Computed values

Q: What does DD-r2SCAN give for S on C's site next to interstitial H in 4H-SiC (space group P63mc) (on the quasi-cubic site of C, net spin 0 μB at charge +3 and 1 μB at charge +2) (remark: it has rearranged away from the named sites; one charge is never the lowest (negative U); the pair isn't bound at some charges)?
A: The charge-state transition level (3+/2+) referenced to the VBM is 1.65 eV and the charge-state transition level (3+/2+) under the CBM is 1.85 eV.

Task: estimate the r2SCAN with HSE06 band edges result for interstitial Pt in Al7BN8 (space group Cm) (an ordered alloy) (remark: a lower state may be missing; spin-orbit coupling matters here, and is left out; less sure for a partly filled d or f shell; the host's gap may be too narrow).
Answer: charge-state transition level (2+/1+) referenced to the VBM 0.96 eV, charge-state transition level (2+/1+) under the CBM 4.13 eV, charge-state transition level (1+/0) referenced to the VBM 1.49 eV, charge-state transition level (1+/0) under the CBM 3.59 eV, charge-state transition level (0/2−) referenced to the VBM 4.62 eV and charge-state transition level (0/2−) under the CBM 0.46 eV

Task: estimate the PBEsol on r2SCAN geometries result for an extra Ru atom in amorphous GeSe (mean over cells' lowest sites) (remark: not checked against measurements; a learned potential made the glass; a charge between them is left out, as it didn't stay on the guest).
Answer: charge-state transition level (2+/0) referenced to the VBM 0.14 eV

Task: estimate the G0W0@r2SCAN + r2SCAN relaxation energies result for a platinum-for-magnesium substitution in MgZn3Se4 (space group P-43m, cubic) (alloy with ordered site occupancies) (remark: spin-orbit coupling matters here, and is left out; less sure for a partly filled d or f shell; a charge may not be stable; the host's gap may be too narrow; not converged with the cell's size; not checked against measurements).
Answer: charge-state transition level (1−/2−) referenced to the VBM 2.66 eV